ZrB2 (P6/mmm, no. 191), Ca incorporated on the Zr sublattice (Ca_Zr)
functional: RPBE on r2SCAN geometries
remark: not checked against measurements; may not be converged with the cell's size
solution energy of Ca relative to bulk Ca and bulk Zr: 2.73 eV